Pt3Cd on amorphous Al2O3 by r²SCAN with HSE06 band edges (remark: a learned potential made the glass; doubtful) -> Schottky barrier Φ_p 3.58 eV
cubic LaPd₃(100) on a cubic PbSe(100) substrate by r²SCAN+rVV10 with HSE06 band edges (remark: this method failed a lab check: a barrier's change between two metals on one substrate) -> Schottky barrier Φ_p 0.147 eV
1L-Bi₂Te₃ on a Cd(10-10) electrode by r²SCAN+rVV10 with HSE06 band edges (remark: this method failed a lab check: a barrier's change between two contacts, against spectra) -> Schottky barrier Φ_p 1.37 eV
a-La₀.₉Al₀.₁O₁.₅–4H-SiC interface by r²SCAN with hybrid band edges (remark: a learned potential made the glass) -> VBO (4H-SiC relative to La₀.₉Al₀.₁O₁.₅) 1.78 eV
film of Ni on a-Al₂O₃ by r²SCAN with HSE06 band edges (remark: a learned potential made the glass; doubtful) -> Schottky barrier Φ_p 3.83 eV
film of Y on a-Al₂O₃ by r²SCAN with HSE06 band edges (remark: a learned potential made the glass; doubtful) -> Schottky barrier Φ_p 4.89 eV
film of Al₃Nb on a-ZrO₂ by r²SCAN with HSE06 band edges (remark: a learned potential made the glass; doubtful) -> Schottky barrier Φ_p 4.18 eV
Zr on Si(001) by r²SCAN with HSE06 band edges -> Schottky barrier Φ_p 1.14 eV; vs measured: Zr on Si: Schottky barrier for holes 0.55 eV ((111) face, p-type, polycrystalline contact, photoresponse)
film of Bi₃Ba on a-HfO₂ by r²SCAN with HSE06 band edges (remark: a learned potential made the glass; doubtful) -> Schottky barrier Φ_p 4.33 eV
a-Nb₂Ti₂O₉–4H-SiC interface by r²SCAN with hybrid band edges (remark: a learned potential made the glass) -> VBO (4H-SiC relative to Nb₂Ti₂O₉) 2.16 eV
film of Mg₃Hf on a-HfO₂ by r²SCAN with HSE06 band edges (remark: a learned potential made the glass; doubtful) -> Schottky barrier Φ_p 4.56 eV
film of Pt₃Ca on a-Al₂O₃ by r²SCAN with HSE06 band edges (remark: a learned potential made the glass; doubtful) -> Schottky barrier Φ_p 4.32 eV
film of CrIr on a-ZrO₂ by r²SCAN with HSE06 band edges (remark: a learned potential made the glass; doubtful) -> Schottky barrier Φ_p 3.46 eV
a-Al₂Ge₂O₇–GaN interface by r²SCAN with hybrid band edges (remark: a learned potential made the glass) -> VBO (GaN relative to Al₂Ge₂O₇) 1.82 eV
film of Al₃Tc on a-ZrO₂ by r²SCAN with HSE06 band edges (remark: a learned potential made the glass; doubtful) -> Schottky barrier Φ_p 4.24 eV
cubic ScPt₃(100) on a tetragonal Pb₂ZrTiO₆(110) [perovskite (100)] substrate by r²SCAN+rVV10 with HSE06 band edges (remark: this method failed a lab check: a barrier's change between two metals on one substrate) -> Schottky barrier Φ_p 2.59 eV
film of Co₃Nb on a-HfO₂ by r²SCAN with HSE06 band edges (remark: a learned potential made the glass; doubtful) -> Schottky barrier Φ_p 3.75 eV
1L-Bi₂Se₃ on a Cu(100) electrode by r²SCAN+rVV10 with HSE06 band edges (remark: the sheet didn't stay whole; this method failed a lab check: a barrier's change between two contacts, against spectra) -> Schottky barrier Φ_p 1.61 eV
film of Ti₃Sn on a-SiO₂ by r²SCAN with HSE06 band edges (remark: a learned potential made the glass; doubtful) -> Schottky barrier Φ_p 5.13 eV
film of AlY on a-ZrO₂ by r²SCAN with HSE06 band edges (remark: a learned potential made the glass; doubtful) -> Schottky barrier Φ_p 4.34 eV
a-Al₀.₇Zn₀.₃O₀.₉₈N₀.₂₅–GaN interface by r²SCAN with hybrid band edges (remark: a learned potential made the glass) -> VBO (GaN relative to Al₀.₇Zn₀.₃O₀.₉₈N₀.₂₅) 0.253 eV
GaNi on amorphous SiO2 by r²SCAN with HSE06 band edges (remark: a learned potential made the glass; doubtful) -> Schottky barrier Φ_p 4.86 eV
amorphous Al0.8Ge0.2O1.6 on GaN by r²SCAN with hybrid band edges (remark: a learned potential made the glass) -> VBO (GaN relative to Al₀.₈Ge₀.₂O₁.₆) 1.28 eV
film of Ag₃Hf on a-ZrO₂ by r²SCAN with HSE06 band edges (remark: a learned potential made the glass; doubtful) -> Schottky barrier Φ_p 4.12 eV
a-Al₀.₉Hf₀.₁O₁.₁₃N₀.₂₈–GaN interface by r²SCAN with hybrid band edges (remark: a learned potential made the glass) -> VBO (GaN relative to Al₀.₉Hf₀.₁O₁.₁₃N₀.₂₈) 0.602 eV
Ba3Hf on amorphous HfO2 by r²SCAN with HSE06 band edges (remark: a learned potential made the glass; doubtful) -> Schottky barrier Φ_p 4.53 eV
Zr on amorphous HfO2 by r²SCAN with HSE06 band edges (remark: a learned potential made the glass; doubtful) -> Schottky barrier Φ_p 4.37 eV
film of Nb₃Ta on a-Al₂O₃ by r²SCAN with HSE06 band edges (remark: a learned potential made the glass; doubtful) -> Schottky barrier Φ_p 4.39 eV
cubic BaNbO₃(100) on a tetragonal Pb₂ZrTiO₆(110) [perovskite (100)] substrate by r²SCAN+rVV10 with HSE06 band edges (remark: this method failed a lab check: a barrier's change between two metals on one substrate) -> Schottky barrier Φ_p 3.07 eV
CuZn on amorphous HfO2 by r²SCAN with HSE06 band edges (remark: a learned potential made the glass; doubtful) -> Schottky barrier Φ_p 3.98 eV
amorphous Nb0.6Ga0.4O2.1 on 4H-SiC by r²SCAN with hybrid band edges (remark: a learned potential made the glass) -> VBO (4H-SiC relative to Nb₀.₆Ga₀.₄O₂.₁) 2.63 eV
film of Mo₃Ta on a-Al₂O₃ by r²SCAN with HSE06 band edges (remark: a learned potential made the glass; doubtful) -> Schottky barrier Φ_p 4.42 eV